DFT results

[HSE06 on r2SCAN+rVV10 geometries] NaCl-type MgO with 8 Be substituted for Mg per 16 formula units, lowest arrangement found, stress-free (remark: not checked against measurements; the rock-salt cell is probably only metastable; the rock-salt cell is far from its ideal form): energy with respect to 0.5 rock-salt MgO + 0.5 wurtzite BeO = 273.8 meV per formula unit